DFT results

- CdZnO₂ (R3m): DFT (LDA) (remark: doubtful: it includes the strain energy of another functional's geometry) ΔEf -1.4 eV/atom
- Li4NiSi2O7 (Cc): PBE+U ΔEf -2.6 eV/atom
- In₃P₂As (C222): DFT (PBE) ΔEf -0.3 eV/atom
- IrCoNiAl₃ (P3m1): DFT (LDA) ΔEf -0.7 eV/atom
- Tl₂AgTiF₆ (Fm-3m): DFT (PBE) (remark: doubtful: the cells may be in different spin or electronic states, so their differences needn't come from the stated change) ΔEf -2.3 eV/atom
- SnGe7C4 (Cm): PET-MAD-S 1.6 (machine-learned potential) ΔEf 0.6 eV/atom
- Sb₂OSeTe (R3m): SevenNet-0 (machine-learned potential) (remark: doubtful: it includes the strain energy of another functional's geometry) ΔEf -0.4 eV/atom
- BaCaLuAsO6 (P4/nmm): MACE-MPA-0 (machine-learned potential) ΔEf -2.7 eV/atom